DFT results

Calculations on L12 PtNi3 with DFT (PBEsol) yield a c44 of 141.5 GPa and a maximum atom-resolved spin moment of 0.681 μ_B.